First-principles data

Formula; Space group; Theory; Sizes of the largest moments within atomic spheres (Mn) [μB]
C2H6MnO6; P21/c; HSE06; 4.29